| Crystal | Symmetry | Theory | Remark | net spin moment [μB/atom] |
|---|---|---|---|---|
| CHo5Si3 | P63/mcm | DFT-r2SCAN | 4f moments left out | 0.00 |
| Ag6O12Te | R-3 | DFT-r2SCAN | - | 0.00 |
| O4PaY | I41/amd | DFT-HSE06 | - | 0.00 |
| Al16Cu12Li | I-43m | DFT-r2SCAN | - | 0.00 |